Q: What does RPBE//r2SCAN+rVV10 give for the reaction I(g) → I(surface) on bare ZrN(100) following iodine adsorption, 1.2 × 10¹⁴ cm⁻² I added (periodic surface cell, 0.84 nm² in area) (remark: not checked against measurements)?
A: The average reaction energy from zero to this coverage is -3.15 eV.

Q: What does r2SCAN+rVV10 give for the reaction H2O(g) → O(surface) + H2(g) on restructured C54 TiSi2(001) with 0.6 O nm⁻² adsorbed on the initially bare surface (periodic surface cell, 1.57 nm² in area) (remark: not checked against measurements; a rebuilt layer, which a real surface needn't reach)?
A: The average reaction energy from zero to this coverage is -2.10 eV.

Q: What does HSE06//r2SCAN+rVV10 give for the reaction O(surface) + 2 HBr(g) → 2 Br(surface) + H2O(g) on initially bare amorphous Al2O3 slab with 2.7 O/nm² removed and 2 Br added in place of each (periodic surface cell, 1.11 nm² in area) (remark: not checked against measurements; a rebuilt layer, which a real surface needn't reach; one patch of a glass that a learned potential made)?
A: The average reaction energy from zero to this coverage is -1.20 eV and the mean energy of reaction for raising the coverage from 0.9 per nm² to this value is -0.86 eV.

Task: estimate the HSE06//r2SCAN+rVV10 result for the reaction HF(g) → HF(surface, split or whole) on GaN(10-10) with one NH2 on each top Ga and one H on each top N, after adsorption of 1.0 HF per nm² (periodic surface cell, 0.99 nm² in area) (remark: not checked against measurements).
Answer: average reaction energy from zero to this coverage -1.21 eV

Q: What does r2SCAN+rVV10 give for the reaction OH(surface) + 1/2 Br2(g) → Br(surface) + 1/2 O2(g) + 1/2 H2(g) on β-Si3N4(0001) with 6.0 OH and 6.0 NH per nm², after replacing 2.0 OH per nm² by Br (1.50 nm² cell) (remark: not checked against measurements; the starting surface has a lower form)?
A: The average reaction energy from zero to this coverage is 2.29 eV.

Task: estimate the HSE06//r2SCAN+rVV10 result for the reaction HI(g) → I(surface) + 1/2 H2(g) on initially clean Ge(100)-p(2×2) with buckled dimers after adsorption of 4.7 I atoms per nm² (periodic surface cell, 1.28 nm² in area) (remark: r2SCAN+rVV10 missed its lab check on metals).
Answer: average reaction energy from zero to this coverage -1.33 eV

Q: What does rev-vdW-DF2//r2SCAN+rVV10 give for the reaction 1/2 N2(g) → N(surface) on initially bare Ir(100), after adsorbing 3.4 N per nm² (1.18 nm² cell) (remark: r2SCAN+rVV10 missed its lab check; a rebuilt layer, which a real surface needn't reach)?
A: The average reaction energy from zero to this coverage is -0.28 eV and the mean energy of reaction for raising the coverage from 0.9 per nm² to this value is -0.30 eV.

Q: What does r2SCAN+rVV10 give for the reaction NH3(g) → N(surface) + 3/2 H2(g) on initially bare Rh(111), after adsorbing 16.1 N per nm² (0.75 nm² cell) (remark: this method missed its lab check; a rebuilt layer, which a real surface needn't reach; r2SCAN+rVV10's magnetism here may be an artefact)?
A: The average reaction energy from zero to this coverage is 1.34 eV.

Task: estimate the r2SCAN+rVV10 result for the reaction H(g) → H(surface) on bare rutile SnO2(110) after adsorption of 6.2 H per nm² (periodic surface cell, 1.29 nm² in area) (remark: not checked against measurements; a rebuilt layer, which a real surface needn't reach; electrons probably enter the slab's conduction band, so it's sensitive to the cell and method; sensitive to the slab's thickness).
Answer: average reaction energy from zero to this coverage -3.01 eV

Q: What does RPBE//r2SCAN+rVV10 give for the reaction HBr(g) → Br(surface) + 1/2 H2(g) on initially bare W(110), after adsorbing 1.2 Br per nm² (0.85 nm² cell) (remark: r2SCAN+rVV10 missed its lab check)?
A: The average reaction energy from zero to this coverage is -1.67 eV.

Q: What does r2SCAN+rVV10 give for the reaction HI(g) → I(surface) + 1/2 H2(g) on Ru(0001) slab, initially bare, with I surface coverage of 7.9 atoms per square nanometre (periodic surface cell, 0.76 nm² in area) (remark: this method missed its lab check)?
A: The average reaction energy from zero to this coverage is -1.81 eV.

Q: What does RPBE//r2SCAN+rVV10 give for the reaction Br(surface) + 1/2 F2(g) → F(surface) + 1/2 Br2(g) on Si(100)-(2×1), with one Br on each dimer atom, after replacing 0.8 Br per nm² by F (1.18 nm² cell) (remark: r2SCAN+rVV10 missed its lab check on metals)?
A: The average reaction energy from zero to this coverage is -2.60 eV.

Task: estimate the rev-vdW-DF2//r2SCAN+rVV10 result for the reaction F(g) → F(surface) on 4H-SiC(11-20) with 14.9 F per nm² adsorbed onto the initially bare surface (periodic surface cell, 1.07 nm² in area) (remark: r2SCAN+rVV10 missed its lab check on metals; a rebuilt layer, which a real surface needn't reach).
Answer: average reaction energy from zero to this coverage -5.38 eV

Q: What does HSE06//r2SCAN+rVV10 give for the reaction Br(g) → Br(surface) on initially bare GaAs(110), after adsorbing 5.9 Br per nm² (1.35 nm² cell) (remark: r2SCAN+rVV10 missed its lab check on metals; a rebuilt layer, which a real surface needn't reach)?
A: The average reaction energy from zero to this coverage is -2.60 eV.

Task: estimate the r2SCAN+rVV10 result for the reaction H2O(g) → O(surface) + H2(g) on initially bare Ag(100), after adsorbing 24.1 O per nm² (1.33 nm² cell) (remark: this method missed its lab check; a rebuilt layer, which a real surface needn't reach; the slab may be too thin).
Answer: average reaction energy from zero to this coverage 1.99 eV

Q: What does rev-vdW-DF2//r2SCAN+rVV10 give for the reaction Cl(g) → Cl(surface) on Si–Co–Si-terminated CoSi2(111) dosed from the pristine state to 3.6 adsorbed Cl per nm² (periodic surface cell, 1.10 nm² in area) (remark: not checked against measurements)?
A: The average reaction energy from zero to this coverage is -3.33 eV.

Task: estimate the rev-vdW-DF2//r2SCAN+rVV10 result for the reaction OH(surface) + HBr(g) → Br(surface) + H2O(g) on hydroxylated monoclinic HfO2(001), with 7.6 bridging OH per nm², after replacing 3.8 OH per nm² by Br (1.05 nm² cell) (remark: not checked against measurements).
Answer: mean energy of reaction for raising the coverage from 1.9 per nm² to this value 0.03 eV

Q: What does RPBE//r2SCAN+rVV10 give for the reaction O(surface) + Cl2(g) → 2 Cl(surface) + 1/2 O2(g) on chlorine-modified α-quartz SiO2(0001), obtained from the bare siloxane-terminated surface by replacing 3.5 O/nm² with 2 Cl apiece (periodic surface cell, 1.44 nm² in area) (remark: not checked against measurements; a rebuilt layer, which a real surface needn't reach)?
A: The average reaction energy from zero to this coverage is 0.25 eV.

Task: estimate the RPBE//r2SCAN+rVV10 result for the reaction I(g) → I(surface) on initially bare TiN(100), after adsorbing 5.6 I per nm² (0.71 nm² cell) (remark: not checked against measurements).
Answer: average reaction energy from zero to this coverage -2.07 eV

Task: estimate the rev-vdW-DF2//r2SCAN+rVV10 result for the reaction HI(g) → I(surface) + 1/2 H2(g) on Au(100) slab, initially bare, with I surface coverage of 0.7 atoms per square nanometre (periodic surface cell, 1.34 nm² in area) (remark: r2SCAN+rVV10 missed its lab check).
Answer: average reaction energy from zero to this coverage -1.26 eV

Task: estimate the r2SCAN+rVV10 result for the reaction O(surface) + 2 HF(g) → 2 F(surface) + H2O(g) on fluorinated monoclinic ZrO2(001), with 7.5 bridging F per nm², after replacing 1.9 O per nm² by 2 F each (1.07 nm² cell) (remark: not checked against measurements; a rebuilt layer, which a real surface needn't reach).
Answer: average reaction energy from zero to this coverage -1.82 eV and mean energy of reaction for raising the coverage from 0.9 per nm² to this value -1.77 eV

Task: estimate the HSE06//r2SCAN+rVV10 result for the reaction HF(g) → HF(surface, split or whole) on fluorinated bixbyite Y2O3(111), with 3.1 bridging F per nm², after adsorbing 2.1 HF per nm² (1.94 nm² cell) (remark: not checked against measurements).
Answer: average reaction energy from zero to this coverage -2.14 eV and mean energy of reaction for raising the coverage from 1.0 per nm² to this value -2.08 eV

Q: What does rev-vdW-DF2//r2SCAN+rVV10 give for the reaction H(g) → H(surface) on Nb(110) slab, initially bare, with H surface coverage of 19.6 atoms per square nanometre (periodic surface cell, 0.92 nm² in area) (remark: r2SCAN+rVV10 missed its lab check)?
A: The average reaction energy from zero to this coverage is -3.19 eV.

Q: What does RPBE//r2SCAN+rVV10 give for the reaction H(surface) + 1/2 Cl2(g) → Cl(surface) + 1/2 H2(g) on diamond(111), with one H on each top C atom, after replacing 1.1 H per nm² by Cl (periodic surface cell, 0.88 nm² in area) (remark: r2SCAN+rVV10 missed its lab check on metals)?
A: The average reaction energy from zero to this coverage is 0.07 eV.